Crystal	Symmetry	Theory	Calculated Eg [eV]
C13H8BrI2NO	P-1, no. 2	r2SCAN+rVV10	2.08